{"formula": "Al₃MnY₃Ge₂(101̄0)", "sg": "P6̄2m, No. 189", "case": "17.9 Å thick", "xc": "MS0", "remark": "not the ground state; doubtful: it includes the strain energy of another functional's geometry", "surface energy σ [J m-2]": 1.23}
{"formula": "Zn2HfO4", "sg": "Pbam", "case": "(010) surface, 14.4 Å film", "xc": "DFT-PBEsol", "surface energy σ [J m-2]": 0.46}
{"formula": "Al₂CuAgTe₄(100)", "sg": "I4̄2m, No. 121", "case": "6.1 Å thick", "xc": "PBEsol+D3(BJ)", "remark": "doubtful: it includes the strain energy of another functional's geometry", "surface energy σ [J m-2]": 1.10}
{"formula": "TiY₅N₆(010)", "sg": "C2/m, No. 12", "case": "15.1 Å thick", "xc": "HISS+SOC", "remark": "doubtful: it includes the strain energy of another functional's geometry", "surface energy σ [J m-2]": 1.99}
{"formula": "SnCdPbTe₃(010)", "sg": "Imm2, No. 44", "case": "12.6 Å thick", "xc": "r2SCAN+SOC", "remark": "doubtful: it includes the strain energy of another functional's geometry", "surface energy σ [J m-2]": 0.15}
{"formula": "Co4Ga3Al", "sg": "P4/mmm", "case": "(110) surface, 10.0 Å film", "xc": "DFT (LDA)", "remark": "doubtful: it includes the strain energy of another functional's geometry", "surface energy σ [J m-2]": 2.13}
{"formula": "VW8", "sg": "I4/mmm", "case": "(100) surface, 18.8 Å film", "xc": "optB88-vdW", "remark": "doubtful: it includes the strain energy of another functional's geometry", "surface energy σ [J m-2]": 4.19}
{"formula": "AuRbS₂(100)", "sg": "Cmcm, No. 63", "case": "5.7 Å thick", "xc": "DFT-PBEsol", "surface energy σ [J m-2]": 0.16}
{"formula": "Cr₂FeSe₄(010)", "sg": "C2/m, No. 12", "case": "7.2 Å thick", "xc": "HSE12", "remark": "doubtful: it includes the strain energy of another functional's geometry", "surface energy σ [J m-2]": 0.80}
{"formula": "Hg2STe", "sg": "I-42d", "case": "(110) surface, 4.4 Å film", "xc": "N12-SX", "remark": "doubtful: it includes the strain energy of another functional's geometry", "surface energy σ [J m-2]": 0.05}
{"formula": "SrAuP", "sg": "P-6m2", "case": "(11-20) surface, 8.5 Å film", "xc": "DFT (r2SCAN)", "surface energy σ [J m-2]": 0.84}
{"formula": "Mg3La3Pt2Pd", "sg": "P-62m", "case": "(10-10) surface, 6.6 Å film", "xc": "DFT (r2SCAN)", "surface energy σ [J m-2]": 1.06}
{"formula": "AlIn₂N₂As(100)", "sg": "Imm2, No. 44", "case": "5.5 Å thick", "xc": "SevenNet-0 (machine-learned potential)", "surface energy σ [J m-2]": 0.64}
{"formula": "Ga₃Pd₂Mg₂(001)", "sg": "C2/m, No. 12", "case": "6.2 Å thick", "xc": "DFT-PBEsol", "surface energy σ [J m-2]": 1.44}
{"formula": "Rh₂ScSi₂(100)", "sg": "I4/mmm, No. 139", "case": "5.9 Å thick", "xc": "BLYP", "remark": "doubtful: it includes the strain energy of another functional's geometry", "surface energy σ [J m-2]": 1.39}
{"formula": "MgZrPdAg", "sg": "F-43m", "case": "(110) surface, 9.3 Å film", "xc": "hybrid DFT (HSE06)", "remark": "doubtful: it includes the strain energy of another functional's geometry", "surface energy σ [J m-2]": 1.23}